gas-phase abstraction Pt(MeCp)(CH3)3 + CH3 → Pt(cyclo[C(CH2)CHCHCHCH])(CH3)3 + CH4 by ωB97M-V//ωB97X-D3(BJ) → Eckart tunnelling correction κ for the highest-energy TS at 100 °C 9.6, Eckart tunnelling correction κ for the highest-energy TS at 200 °C 3.7, Eckart tunnelling correction κ for the highest-energy TS at 300 °C 2.4, Eckart tunnelling correction κ for the highest-energy TS at 400 °C 1.9
exchange reaction BF$_3$(g) + BCl$_3$(g) → BClF$_2$(g) + BCl$_2$F(g) by ωB97M-V//ωB97X-D3(BJ) → Eckart tunnelling correction κ for the highest-energy TS at 100 °C 1, Eckart tunnelling correction κ for the highest-energy TS at 200 °C 1, Eckart tunnelling correction κ for the highest-energy TS at 300 °C 1, Eckart tunnelling correction κ for the highest-energy TS at 400 °C 1